Computed values

Task: estimate the r2SCAN result for rhombohedral GaSiS (R-3m).
Answer: electron effective mass 0.26 m0

Task: estimate the PBEsol result for orthorhombic RhCa4Li3N4 (Cmmm).
Answer: ρel-ph (T = 300 K, lowest-resistivity direction) 4.10 μΩ cm, resistivity anisotropy ρ_max/ρ_min 67.95, phonon contribution to the electrical resistivity at 77 K (Ziman formula) 1.02 μΩ cm, phonon-limited TCR at room temperature 0.462 % per K, electron momentum relaxation time at room temperature (Drude model) 48.6 fs and plasma frequency (PBEsol) 2.93 eV

Q: What does HSE06+D3 give for monoclinic ZrSeS2 (P21/m)?
A: The atomic volume is 20.4 Å3/atom.

Task: estimate the r2SCAN+rVV10 result for triclinic SbSO4F (P-1).
Answer: crystallographic density Dx 3.99 g/cm^3 and cohesive energy per atom 4.23 eV per atom

Task: estimate the r2SCAN, Reuss's bound at 300 K result for hexagonal SrHF (P-62m).
Answer: r2SCAN Reuss-averaged bulk modulus at room temperature 52 GPa

Q: What does r2SCAN give for rhombohedral Be7Os2LiSi2 (R3m)?
A: The magnetic moment is 0.00 μ_B/atom.

Q: What does r2SCAN give for rhombohedral GeSe (R3m)?
A: The electron effective mass is 0.22 m0.

Task: estimate the Boltzmann equation in PET-OMat, on a structure that the potential relaxed and DFT didn't result for Rb2CuP (Cmcm) (temperature: 300).
Answer: proportion of lattice thermal conductivity due to interband phonon tunnelling at room temperature (Boltzmann transport, machine-learned interatomic potential) 16 %, 4-phonon scattering normalised by total scattering for heat-transporting modes at room temperature (phonon Boltzmann equation, MLFF) 21 % and MLIP-BTE mean free path Λ50 at 50% thermal conductivity accumulation at room temperature 6.1 nm

Q: What does HSE06 give for Li2TlSb (Fm-3m)?
A: The high-frequency dielectric constant ε∞ is 41.44, the lowest zone-center optical phonon frequency is 51 1/cm and the highest phonon frequency at Γ with the non-analytical term correction is 239 1/cm.

Task: estimate the r2SCAN with independent particles and HSE06's gap, at long wavelengths result for tetragonal ZnCd3Li4P4 (I-42m) (gap: HSE06, wavelength: 1550, thickness: 500).
Answer: n(0) (IPA) 2.96 and static birefringence Δn (IPA) 0.005

Task: estimate the PET-OMAD, anharmonic (SCPH) (on a structure that the potential relaxed and DFT didn't) result for tetragonal TlCd4P3 (P4/mmm) (temperature: 300).
Answer: minimum static SCPH frequency in the supercell at room temperature with a machine-learning interatomic potential -12 1/cm, lowest static phonon frequency among unit-cell-doubling modes at room temperature from SCPH using a machine-learning interatomic potential -12 1/cm, static-limit frequency of the softest q = 0 optical phonon (if polar) at room temperature from SCPH with a machine-learned force field 14 1/cm, degree of anharmonicity σ at room temperature from SCPH with a machine-learning potential 0.39 and lowest temperature of dynamical stability from SCPH with an MLIP 840 K

Task: estimate the PBEsol result for cubic PdSrH3 (Pm-3m).
Answer: ρel-ph (T = 300 K, lowest-resistivity direction) 4.93 μΩ cm, resistivity anisotropy ρ_max/ρ_min 1.00, phonon contribution to the electrical resistivity at 77 K (Ziman formula) 0.23 μΩ cm, phonon-limited TCR at room temperature 0.77 % per K, electron momentum relaxation time at room temperature (Drude model) 31.9 fs and plasma frequency (PBEsol) 5.58 eV

Task: estimate the r2SCAN result for cubic MnBa2NaH6 (Fm-3m).
Answer: atomic volume 14.2 Å3/atom

Task: estimate the r2SCAN result for trigonal Ag3Y2La (P-3m1).
Answer: line resistivity at 8 nm linewidth and 300 K (square cross-section, r2SCAN) 44.7 μΩ cm

Task: estimate the r2SCAN, for the best-conducting or the mean polarisation result for Li2CaTl (Fm-3m) (remark: above a zero of ε1 at 1.29 eV that is too damped to count).
Answer: Epl of the lowest plasmon mode (best-conducting or average polarization) 10.47 eV

Task: estimate the r2SCAN+rVV10 result for orthorhombic Th2NaS6 (Pmm2).
Answer: atomic volume 25.4 Å3/atom